First-principles data

1. Pd6GeSi2 (space group P-6, hexagonal), under an applied pressure of 6 GPa: r2SCAN density of states within about 0.2 eV of the Fermi energy 0.214 states/eV per atom
2. Ru3Cu4Al3 (space group Pm, monoclinic): r2SCAN density of states within about 0.2 eV of the Fermi energy 0.493 states/eV per atom